Computed values

red lead (Pb₃O₄) (Pbam, no. 55) by hybrid DFT (HSE06) -> calculated band gap E_g 1.89 eV; vs measured: Pb3O4 (red lead, P42/mbc): band gap = 2.14 eV
ordered Sn₀.₄Si₀.₁Ge₀.₅ (R3m, no. 160), at 2 gigapascals by DFT (r2SCAN) -> electronic DOS in a window of about ±0.2 eV centered on the Fermi energy 0.078 states/eV per atom
Pb3SnSe4 (C2/m) by HISS -> V/N 28.6 Å^3/atom
C3 Mo1 Si1 Ta1 (P3m1, no. 156) by LAK -> electronic DOS in a window of about ±0.2 eV centered on the Fermi energy 0.452 states/eV per atom
S4 Sc4 Se1 Te1 (Imm2, no. 44) by DFT (r2SCAN) -> lowest zone-center optical phonon frequency (negative if imaginary) -33.42 cm^-1, direction-averaged optical dielectric constant 4.846, n_∞ (orientational average) 2.201
Cr1 Mo8 W1 (P1̄, no. 2) by BEEF-vdW -> electronic DOS in a window of about ±0.2 eV centered on the Fermi energy 0.680 states/eV per atom
ordered In₀.₂Ga₀.₈Bi (I4̄m2, no. 119) by SevenNet-l3i5 (machine-learned potential) (remark: without LO-TO splitting) -> ω_max(Γ) 155 cm^-1
Ba3 Ga2 O9 W1 (P3̄m1, no. 164) by DFT (r2SCAN) -> V/N 12.9 Å^3/atom
Ir1 Ru7 (Fm3̄m, no. 225) by PET-MAD-S 1.6 (machine-learned potential) -> shear modulus (VRH average) 161.1 GPa, E_VRH 400.7 GPa, elastic constant C11 399.6 GPa, elastic constant C12 191.2 GPa, elastic constant C44 215.8 GPa, VRH Poisson's ratio 0.244
O1 Rb2 Se2 Zn2 (C2/m, no. 12) by r²SCAN+D3(BJ) -> static ε_r 9.1
La2Cd4Zn2GaSn (C222), on the lattice of La2Au4Zn2GaSn by DFT (r2SCAN) -> calculated band gap E_g 0.00 eV
Cd3 Hg1 S1 Te3 (P3m1, no. 156), uniaxial strain ∥ [112̄0]: -1% by DFT (LDA) -> calculated band gap E_g 0.00 eV
rock-salt barium oxide (Fm3̄m, no. 225), (001) biaxial strain, ε = +1.2% by DFT (r2SCAN) -> lowest zone-center optical phonon frequency (negative if imaginary) 70.08 cm^-1, direction-averaged optical dielectric constant 3.869, n_∞ (orientational average) 1.967, birefringence n_∥ − n_⊥ relative to the optic axis 0.013; vs measured: unstrained BaO (Fm-3m): refractive index = 1.98 (at 589.3 nm, 293 K); unstrained BaO (rock-salt, Fm-3m): electronic permittivity = 3.8
As2 Cs1 Mg2 Rb1 (P4mm, no. 99) by DFT (r2SCAN) -> hole effective mass m_h* harmonically averaged over directions 0.674 m_0
Hf1 N2 V3 (Amm2, no. 38) by SevenNet-l3i5 (machine-learned potential) -> ΔH_f -0.98 eV atom⁻¹
Ta2W4Nb (R-3m) by optPBE-vdW -> electronic DOS in a window of about ±0.2 eV centered on the Fermi energy 0.573 states/eV per atom